DFT results

Ag2Cu3Al8 in Cmmm, neutral silver antisite on the copper site (Ag_Cu) (14-fold site), 26-atom simulation cell
functional: r2SCAN meta-GGA
mean outward displacement of first-shell atoms from the defect site: 0.037 Å
displacement d_max of the most displaced host atom: 0.066 Å

C3NH5Br, iodine-on-bromine substitution (I_Br) in a sheet, substituted fraction x = 1/4
functional: HSE06 hybrid DFT
remark: doubtful
electron affinity χ: 2.61 eV

CaAgRhH6 in F-43m, manganese-on-rhodium substitution (Mn_Rh), substituted fraction x = 1/4
functional: PBEsol+SOC
computed largest spacing between adjacent energy levels near the Fermi level: 1.056 eV
computed occupied-unoccupied gap: 0.000 eV

In4Al4P3As5 in Cm, Cd substituting for In (site 2 of 4), 1 in 8
functional: HSE06 hybrid DFT
remark: doubtful: the k-mesh, or the interpolation on it, may be too coarse
computed largest spacing between adjacent energy levels near the Fermi level: 1.439 eV